DFT results

Calculations on WMoS4 (Cm, #8) with PBE+D3(BJ) yield a mean layer spacing of 6.010 angstrom.
With DFT (PBEsol), we obtain for copper replacing cobalt in B20 CoGe (P213, #198) (6.25% Cu) a calculated energy of the lowest unoccupied state relative to the highest occupied state of 0.000 eV.
Calculations on WMo (Cmme, #67) with DFT (PBEsol) yield a formation energy from the elements of 0.00 eV/atom.
With SevenNet-0 (machine-learned potential), we obtain for a Bi2O2S(100) slab (I4/mmm, #139) (3.8 Å film) a surface formation energy of 0.26 J/m^2.